Calculated properties

Within r2SCAN, NiAs-type magnesium telluride [P6₃/mmc] (temperature: 300, carriers: electrons, doping: 19) is found to have an AMSET-calculated n-type mobility at 300 K along the axis with the second-highest mobility of 89 cm²/(V s), a fraction of electron scattering due to polar phonons in the pure crystal at 300 K of 100 %, a polar optical phonon scattering rate of electrons in the pure crystal at 300 K of 57.9 per ps, an AMSET-calculated mobility at 300 K for an electron concentration of 10¹⁹ cm⁻³ of 172 cm²/(V s), a σ (AMSET, ne = 10¹⁹ cm⁻³, T = 300 K) of 275 S/cm and a maximum n-type power factor along the best axis at 300 K (AMSET) of 19.3 μW/(cm K²). Within r2SCAN, InSiS₃ [P3̄1m] (temperature: 300, carriers: electrons, doping: 19) is found to have an AMSET-calculated n-type mobility at 300 K along the axis with the second-highest mobility of 158 cm²/(V s), a fraction of electron scattering due to polar phonons in the pure crystal at 300 K of 99 %, a polar optical phonon scattering rate of electrons in the pure crystal at 300 K of 46.6 per ps, an AMSET-calculated mobility at 300 K for an electron concentration of 10¹⁹ cm⁻³ of 182 cm²/(V s), a σ (AMSET, ne = 10¹⁹ cm⁻³, T = 300 K) of 291 S/cm and a maximum n-type power factor along the best axis at 300 K (AMSET) of 5.4 μW/(cm K²).